Simulation summary

DFT-PBEsol run on Hf2RuZn (P4/mmm), neutral Hf vacancy, 32-atom cell, from the pure elements finished: E_form = 2.75 eV
PET-OMAD-S (machine-learned potential) run on monoclinic AgBa4Ge (C2/c, monoclinic) (remark: without LO-TO splitting) finished: top zone-centre optical mode = 108 cm⁻¹
DFT-PBEsol run on monoclinic AgFeY3 (P21/m, monoclinic) finished: bulk modulus B = 62 GPa
DFT-HSE06 run on monoclinic Ni2PdSn4(001) (C2/m, monoclinic), 10.1 Å thick finished: work function φ = 4.35 eV
r2SCAN+rVV10 run on TaNb2W8 (C2/m), (001) surface, 13.7 Å film finished: E_surf = 4.05 J/m²
DFT-r2SCAN run on rhombohedral Nb7Pt (R-3m, rhombohedral) finished: a = 9.318 Å, c-axis lattice parameter = 11.20 Å
vdW-DF-C09 run on CuPtSb (F-43m), neutral Cu vacancy, 24-atom cell finished: density of states within about 0.4 eV of the Fermi energy = 0.500 states/eV per atom
r2SCAN+SOC run on BaLaSb (I4/mmm), Sn substituting for Sb, 1 in 10 finished: ΔE_sub = 0.90 eV
DFT-HSE06 run on monoclinic S2SnSr(010) (Cm, monoclinic), 5.9 Å thick finished: theoretical lowest direct bandgap = 2.378 eV
DFT-HSE06 run on MgBeSn2P4 (I-4) finished: isotropic shear modulus μ (Hill approximation) = 40.37 GPa, polycrystalline Young's modulus (Hill) = 102.0 GPa, elastic stiffness constant C11 = 104.6 GPa, elastic stiffness constant C12 = 53.63 GPa, elastic stiffness constant C13 = 53.46 GPa, elastic stiffness constant C33 = 117.1 GPa
SevenNet-0 (machine-learned potential) run on tetragonal CuORb (I4/mmm, tetragonal), substitutional Zn on the Cu site, sublattice concentration 1/12 finished: ΔE_sub = -0.17 eV
DFT-r2SCAN run on trigonal Bi2Li3Nd(10-10) (P-3m1, trigonal), 4.0 Å thick finished: density of states within about 0.2 eV of the Fermi energy = 0.595 states/eV per atom, maximum site-projected spin moment = 3.106 μ_B